Relaxed structures from a DFT study of a recoiling In atom in InP (F-43m); bonded to 4 P, 144-atom cell at 0 K, 68° from pointing at a bonded neighbour, on a line that passes 2.2 Å from the P atom 4.4 Å ahead

They can include metastable forms, forms that only their symmetry keeps from distorting, and reference structures, such as a clean host or a free molecule. Many lattices were held, and may come from another functional. Learned potentials proposed many of the starting structures, and made any amorphous part.

A supercell after a recoil (72 In and 72 P atoms), relaxed in r2SCAN:
144
Lattice="11.8041 -8.8531 -8.8531 11.8041 -8.8531 8.8531 -11.8041 -8.8531 8.8531" pbc="T T T"
In 8.786 -8.922 -5.967
P 7.303 -10.398 -4.506
P 13.163 -10.359 -4.534
In 8.779 -11.884 -3.041
In 14.502 -11.829 -2.989
In 5.826 -8.931 -3.026
In 11.706 -8.899 -3.016
P 7.305 -13.352 -1.555
P 10.248 -10.398 -1.553
P 7.31 -7.447 -1.562
P 4.351 -4.495 -1.561
P 13.164 -13.377 -1.518
P 4.349 -10.389 -1.545
In 2.877 -14.803 -0.082
In 8.79 -14.811 -0.079
In 14.667 -14.838 -0.057
In 5.827 -11.872 -0.09
In 11.707 -11.863 -0.055
In 2.85 -8.919 -0.076
In 8.775 -8.92 -0.076
In 5.821 -5.978 -0.103
In 2.855 -3.034 -0.102
P 1.393 -16.28 1.393
P 7.298 -16.288 1.405
P 13.197 -16.308 1.419
P 19.099 -16.291 1.409
P 10.256 -13.351 1.421
P 16.123 -13.381 1.442
P -1.531 -13.274 1.412
P 4.35 -13.33 1.395
P 1.378 -10.376 1.403
P 7.312 -10.409 1.395
P 13.218 -10.409 1.409
P 4.368 -7.443 1.403
P 1.389 -4.49 1.394
P -1.557 -1.539 1.394
In 8.899 -17.663 2.825
In -3.098 -11.758 2.807
In 2.853 -11.847 2.849
In -0.163 -8.833 2.78
In -2.938 -6.066 2.779
In 2.808 -6.025 2.821
In 2.867 -17.752 2.862
In 14.682 -17.783 2.895
In -0.082 -14.791 2.867
In 5.835 -14.775 2.875
In 11.723 -14.832 2.909
In 17.638 -14.821 2.922
In 8.774 -11.882 2.896
In 14.682 -11.872 2.928
In 5.822 -8.951 2.864
In 11.74 -8.92 2.89
In -0.104 -3.036 2.87
P 7.331 -19.223 4.346
P -1.551 -16.277 4.347
P 4.322 -16.252 4.317
P -4.479 -13.317 4.336
P 1.395 -13.326 4.345
P -1.544 -10.375 4.324
P 4.351 -10.407 4.349
P 7.338 -7.487 4.321
P -4.484 -7.442 4.322
P -1.57 -4.511 4.334
P 13.202 -19.236 4.378
P 10.273 -16.287 4.424
P 16.153 -16.302 4.367
P 7.326 -13.362 4.378
P 13.199 -13.352 4.373
P 10.27 -10.408 4.354
P 1.39 -7.454 4.355
P 4.389 -4.456 4.388
In 14.684 -20.729 5.826
In -3.032 -14.802 5.817
In 2.877 -14.77 5.827
In 14.658 -14.845 5.85
In -5.973 -11.874 5.816
In 5.832 -11.883 5.823
In -0.097 -11.846 5.799
In 2.855 -8.95 5.812
In -3.023 -8.914 5.794
In 8.797 -8.95 5.838
In -5.949 -5.988 5.799
In -0.104 -5.976 5.808
In 5.907 -20.656 5.898
In 9.12 -20.647 5.894
In 11.678 -17.852 5.935
In 5.903 -17.447 5.889
In 8.706 -14.888 5.94
In 11.708 -11.902 5.857
In 5.863 -6.149 5.866
P 7.332 -22.202 7.323
P 13.2 -22.175 7.317
P 4.356 -19.223 7.32
P 1.413 -16.289 7.29
P 13.184 -16.291 7.322
P 4.383 -13.359 7.315
P 10.258 -13.374 7.327
P -1.536 -13.346 7.293
P -4.494 -10.391 7.291
P 1.398 -10.414 7.307
P 7.309 -10.407 7.306
P 13.201 -10.392 7.288
P -1.554 -7.453 7.306
P 4.32 -7.493 7.335
P -7.448 -7.428 7.296
P 10.089 -19.035 7.513
P 7.512 -16.475 7.508
In 11.674 -20.615 8.696
In 5.941 -14.885 8.696
In -3.008 -11.859 8.748
In -5.961 -8.901 8.748
In -0.064 -14.809 8.782
In 2.907 -11.877 8.769
In 8.777 -11.904 8.787
In 5.84 -8.951 8.797
In -0.066 -8.92 8.772
In 11.737 -8.928 8.783
In 8.895 -23.724 8.889
In 2.838 -17.662 8.89
In 11.64 -14.919 8.868
In 5.895 -20.656 9.108
P 7.512 -19.041 10.073
P 10.085 -16.474 10.079
P -1.535 -16.305 10.247
P -4.468 -13.373 10.213
P 1.435 -13.356 10.248
P -7.484 -10.361 10.205
P 4.431 -16.285 10.266
P 7.318 -13.377 10.258
P -1.534 -10.415 10.26
P 4.358 -10.405 10.273
In -5.945 -11.829 11.552
In 5.941 -17.854 11.664
In -3.005 -14.828 11.72
In 2.924 -14.83 11.724
In -0.015 -11.871 11.729
In 5.854 -11.902 11.715
P 4.382 -19.235 13.192
P 1.433 -16.305 13.197
P -1.498 -13.38 13.173
P 4.368 -13.344 13.211
In 2.905 -17.783 14.675
In -0.018 -14.826 14.684
P -1.537 -16.293 16.141
